PBEsol ΔSCF on r2SCAN+rVV10 geometries predicts that a Ru atom (bonded to 7 C, and to 3 Mo of the surface) of intact adsorbed (2,4-dimethylpentadienyl)(ethylcyclopentadienyl)ruthenium on bare Mo(110) (coverage 0.89 per nm²) (remark: not checked against measurements; partly dissociated, with a bond stretched by over 18%; less sure for a transition metal in a compound) has a core-level Ru 3d5/2 binding-energy shift (relative to Ru bonded to 10 C in gaseous Ru(EtCp)(dmpd), after adding the adsorbate-free surface's work function) of -0.91 eV.
r2SCAN ΔSCF on r2SCAN+rVV10 geometries predicts that a Ru atom (in a molecule with no bond to the surface; bonded to 10 C) of intact adsorbed Ru(EtCp)2 on hydroxyl-covered (0001) face of alpha-Al2O3 bearing 15.3 bridged OH groups per square nanometre (0.73 nm⁻² coverage) (remark: not checked against measurements; less sure for a transition metal in a compound) has a core-level Ru 3d5/2 binding-energy shift (relative to Ru bonded to 10 C in gaseous Ru(EtCp)2) of -0.77 eV, an initial-state part of the Ru 3d5/2 shift (relative to Ru bonded to 10 C in gaseous Ru(EtCp)2) of -0.09 eV and a final-state (screening) part of the Ru 3d5/2 shift (relative to Ru bonded to 10 C in gaseous Ru(EtCp)2) of -0.68 eV.